Computed values

the elementary step H2* → 2H* on Mo(110) in the presence of 12.5 NH* per nm² (slab cell with a surface area of 1.12 nm²) was studied in harmonic transition-state theory on RPBE//rev-vdW-DF2, where its log10 of the forward rate constant in s⁻¹ at 200 °C equals 8.7, its log10 of the forward rate constant in s⁻¹ at 300 °C equals 9.0, its log10 of the forward rate constant in s⁻¹ at 400 °C equals 9.3, its log10 k_b (s⁻¹ per site, unit coverages) at 300 °C equals 7.5 and its log10 of the unblocked reaction probability per gas-surface encounter at 300 °C (no blocking by the layer) equals -4.3.
Within r²SCAN+rVV10//rev-vdW-DF2, the reaction CoH(PF3)4* → Co(PF3)4* + H* on Co/Si-terminated CoSi(100) precovered with 5.1 CH3 per nm² (1.56 nm² cell) (remark: the same calculation in rev-vdW-DF2 missed its lab check on clean surfaces' barriers; it may split as it lands; the barrier may be too high, as the path starts above the reactants' lowest state; the slab's lower magnetic state isn't used) is found to have an activation energy from the adsorbed reactant of 1.01 eV.
gas-phase protolytic ligand exchange between RhCl3 and HN(CH3)2 forming Rh(N(CH3)2)Cl2 and HCl was studied in ωB97M-V//ωB97X-D3(BJ), where its Eckart tunneling coefficient of the highest-lying TS along the singlet reaction path at 100 °C equals 1, its Eckart tunneling coefficient of the highest-lying TS along the singlet reaction path at 200 °C equals 1, its Eckart tunneling coefficient of the highest-lying TS along the singlet reaction path at 300 °C equals 1 and its Eckart tunneling coefficient of the highest-lying TS along the singlet reaction path at 400 °C equals 1.
A surface Pd atom (bonded to H and 9 Pd; level with the adsorbate-free surface's top heavy atom; one of 3 alike) beside adsorbed atomic H on bare Pd(111) (coverage 0.95 per nm²) was studied in r²SCAN on r²SCAN+rVV10 geometries, where its Pd Bader charge (ground state) equals 0.01 e and its Bader atomic charge q(Pd) in the core-hole final state, hole charge counted equals 0.20 e.
a dangling bond on an As atom bonded to three Ga, near the HfO2–GaAs(110) interface (1.2 Å into the GaAs from interface 2, the lower (110) face of GaAs against HfO2, total charge 0, reaction: As-H → bare As + H in a nearby bond) was studied in r²SCAN + transition-state theory with a kT/h prefactor (remark: one path at one site in one model; the bonds that change differ from those named; not checked against measurements), where its base-10 logarithm of the zero-point-corrected forward rate in s⁻¹ at 125 °C equals -3.1, its base-10 logarithm of the zero-point-corrected forward rate in s⁻¹ at 400 °C equals 3.7, its log10(k_rev/s⁻¹) with zero-point energy correction at 125 °C equals -3.2 and its log10(k_rev/s⁻¹) with zero-point energy correction at 400 °C equals 3.6.
Within r²SCAN+rVV10, a free-standing (011) film of 8 cation layers cut from polar orthorhombic (Pca21) ZrO2 (polar axis c, at -3% biaxial strain, bare) (remark: this method missed its lab check; it may have no barrier to the lower form; only metastable) is found to have an interlayer relaxation between cation layers 7 and 8 relative to the bulk (numbered from the positive polar surface) of -13.4 %.
RuCp2 adsorbed on bare Re(0001) (undissociated, 0.95 molecules/nm²) was studied in rev-vdW-DF2 (remark: partly dissociated, with a bond stretched by over 18%; at best metastable, as a reacted form is lower in r2SCAN+rVV10), where its d_min(Ru_ads-Re_surf) equals 2.57 angstrom.
Within RPBE//r²SCAN+rVV10, the etch step (*N)Si(OH)3 + H2O(g) → *NH + Si(OH)4(g) (H2O breaking the last Si-N back bond, with a neighbouring group of the surface as the proton's relay; once the site has reacted with 2 H2O) on amorphous Si3N4 with 4.3 NH2 and 4.3 NH per nm² (at the Si that starts bonded to O at 1.62, O at 1.64, O at 1.64 and N at 1.75 Å, whose 1.75 Å bond breaks, 1.16 nm² cell) (remark: not checked against measurements; one patch of a glass that a learned potential made; one site of one small amorphous model; the surface is metastable, as it has a lower form) is found to have an E_ads = E(surface + reactant) − E(surface) − E(reactant) of -0.21 eV.